DFT results

Calculations on parawollastonite (CaSiO3) in P21/c with DD-r2SCANH yield a calculated band-gap energy of 8.82 eV.

Calculations on Ti₄Hg₂LaNaO₁₂ in No. 44 (non-spin-polarized) with r2SCANh yield a calculated band-gap energy of 2.93 eV.

Calculations on AuAgSiSe₃ in No. 9 with HSE yield a calculated band-gap energy of 2.16 eV.

With HSE, we obtain for TaSn₂Pb₄SbO₁₃ in No. 4 a calculated band-gap energy of 2.54 eV.

Calculations on Lu₂Pb₃O₆ in No. 167 with HSE yield a calculated band-gap energy of 3.57 eV.

Calculations on AlCrP2O2N4 in P21/m with HSE yield a calculated band-gap energy of 3.94 eV.

Calculations on C₂H₄B₇N₇ in No. 6 with DD-RSH-CAM yield a calculated band-gap energy of 7.03 eV.

With HSE, we obtain for hexagonal YGaO3 in P63cm a calculated band-gap energy of 4.74 eV.